Formula, Case, Method, Remark, C_Q(¹¹⁵In) [MHz]
amorphous InGaZnO4, "In atom (bonded to 5 O; 3.24 Å from the defect) at an O vacancy (charge +2; the missing O was bonded to 2 Ga and 1 Zn; nearest metals Ga at 2.1 Å, Zn at 2.2 Å, Ga at 2.6 Å, Zn at 3.0 Å and In at 3.2 Å)", LAK on r²SCAN geometries, "such values missed their lab check, which had only other elements; a learned potential made the glass", 152